| Compound | Symmetry | Case | Functional | Remark | Result |
|---|---|---|---|---|---|
| K₂HgTe₂ | Ibam | - | PBE0 | - | computed maximum bandgap in the neighbourhood of the Fermi energy 2.594 eV; computed HOMO-LUMO energy gap ΔEHL 2.594 eV |
| double perovskite LiLa₂NbO₆(0 1 0) surface | - | d_slab = 11.5 Å | DFT (r2SCAN) | - | electron affinity 2.23 eV |
| ordered Ge₁.₅Si₃.₅C | Cm | B dopant on a C site (BC) (next to 2 Ge and 2 Si), 1 of 6 replaced | DFT (r2SCAN) | - | N(E) within ~0.4 eV of EF 0.083 states/eV per atom |
| AgH3NBr | P21/m | C substituting for N, 1 in 12 | SCAN+rVV10 | - | computed maximum bandgap in the neighbourhood of the Fermi energy 1.501 eV; computed HOMO-LUMO energy gap ΔEHL 0.966 eV |
| LuCoH3 | Cmcm | (100) surface, 3.5 Å film | hybrid DFT (HSE06) | - | ionization potential 2.85 eV |
| Pb3Zr2TiO9 | Cm | Ag substituting for Pb (7-fold site), 1 in 9 | DFT (r2SCAN) | - | substitution energy 3.52 eV |
| Sr₂Zn₃InGe₄ | P4̄m2 | Si dopant on a Ge site (SiGe) (site 3 of 3), Si doping level: 25% | hybrid DFT (HSE06) | - | N(E) within ~0.4 eV of EF 0.156 states/eV per atom |
| KScTi₂O₆ | C2/c | - | MACE-MPA-0 (machine-learned potential) | - | frequency of the lowest Γ-point optical mode (negative values denote imaginary frequencies) 33.21 cm-1 |
| RbGeVCl6 | P312 | (11-20) surface, 13.0 Å film | HLE16 | - | electron affinity 7.34 eV |
| HfZrPd₄In₂(112̄0) surface | P6̄m2 | d_slab = 11.2 Å | SOGGA | - | E_vac − EF 4.35 eV |
| LaPd₄In₂(1 0 1) surface | I4/mmm | d_slab = 8.7 Å | optB88-vdW | - | E_vac − EF 4.61 eV |
| zirconium(IV) fluoride | Ccce | ultrathin sheet, 2L | HSE06+D3 | - | electron affinity 3.61 eV |
| In₄GaAlN₆ | P3 | neutral N interstitial (Nᵢ), calculated in a cell of 36 atoms | hybrid DFT (HSE06) | doubtful | computed maximum bandgap in the neighbourhood of the Fermi energy 0.588 eV |
| W₇Ag(0 1 0) surface | Cmmm | d_slab = 4.4 Å | DFT (r2SCAN) | - | E_vac − EF 4.59 eV |
| La₂Hf₃O₉ | I23 | In dopant on a Hf site (InHf), 1 of 6 replaced | OFR2 | doubtful: it includes the strain energy of another functional's geometry | substitution energy 7.83 eV |
| HfNbSn | I4/mmm | - | PET-OMat-S (machine-learned potential) | - | E_form -0.29 eV/atom |
| AuGa | P6₃/mmc | - | PET-MAD-S 1.6 (machine-learned potential) | - | E_form -0.18 eV/atom |
| Sr6RhPt | P-31c | neutral Rh vacancy, 32-atom cell, from the pure elements | PET-OMAD-S (machine-learned potential) | - | formation energy E_f 0.39 eV |
| W₃S₄Te₂ | Cm | As dopant on a Te site (AsTe) (site 1 of 2), 1 of 6 replaced | r2SCAN+rVV10 | - | computed maximum bandgap in the neighbourhood of the Fermi energy 0.892 eV; computed HOMO-LUMO energy gap ΔEHL 0.000 eV |
| WPd₂Ag | P4/mmm | - | DFT-PBEsol | - | N(E) within ~0.4 eV of EF 0.529 states/eV per atom; shear modulus (VRH average) 82.18 GPa; polycrystalline Young's modulus (Hill) 216.8 GPa; C11 364.4 GPa; C12 94.10 GPa; C13 155.7 GPa |
| Pt₃Te₂(101̄0) surface | R32 | d_slab = 7.8 Å | SCAN+rVV10 | doubtful: it includes the strain energy of another functional's geometry | E_surf 0.93 J/m^2 |
| BaMnP | P4/nmm | Se dopant on a P site (SeP), 1 of 8 replaced | BEEF-vdW | - | N(E) within ~0.4 eV of EF 0.726 states/eV per atom; spin polarization P close to the Fermi level -20.53 %; total spin magnetic moment of the cell 11.68 μ_B; max. atomic spin moment ms 1.665 μ_B |
| V5Se8 | C2/m | neutral Se-on-V antisite (site 1 of 3), 26-atom cell | DFT-PBEsol | - | average outward displacement of the defect's nearest neighbors 0.127 Å; maximum atomic displacement in the host lattice 0.320 Å |
| Nb3Ir | Pm-3n | - | mBEEF | - | N(E) within ~0.4 eV of EF 0.705 states/eV per atom |